1. monoclinic Nd2IrAg (P21/m), (10-1) surface plane: r2SCAN work function 3.20 eV
2. rhombohedral Sr5Cr5O14 (R-3m), (11-20) surface plane: r2SCAN work function 4.32 eV